According to r2SCAN meta-GGA, F on O's site next to Li on Zn's site in wurtzite ZnO (P63mc) (charge 0) has a ⟨q_Bader⟩ over 2 Zn atoms at 4.0 Å from the defect centre of 1.27 e.
According to r2SCAN meta-GGA, a Znᵢ center in TaSi₂ (P6₂22) has a partial charge on zinc from Bader analysis of -1.10 e, a Zn site moment, m(Zn) of 0.0 Bohr magnetons, a relaxation volume of 18.6 Å³, a nearest Zn–Si separation of 2.18 angstrom and a nearest Zn–Ta separation of 2.67 angstrom.